Calculated properties

| Formula | Case | Method | Remark | 2D stress along the metal-oxygen chain axis (positive if tensile) [N/m] | 2D stress along the halogen-bridged axis (positive if tensile) [N/m] |
|---|---|---|---|---|---|
| single NbOBr₂ sheet adopting the NbOI₂ crystal structure | biaxial strain ε = +1%, relaxation started from a polar configuration | DFT (r2SCAN) | not checked against measurements | 1.01 | 0.75 |